DFT results

* NbN (space group P-6m2), C trapped at a vacancy of N, C next to 6 Nb and 2 N: RPBE on rescaled r²SCAN geometries (remark: not checked against measurements) interstitial C–vacancy binding energy without zero-point correction (positive = attractive) 7.42 eV, zero-point-corrected vacancy binding energy E_bind of interstitial C (ZPE from r2SCAN, positive when binding is favorable) 7.45 eV
* WN (space group Pm-3m), C trapped at a vacancy of W, C next to 5 W: r²SCAN (remark: not checked against measurements) interstitial C–vacancy binding energy without zero-point correction (positive = attractive) 1.07 eV, binding energy Eb between the vacancy and the C interstitial (zero-point vibrations included, positive if binding is favourable) 1.06 eV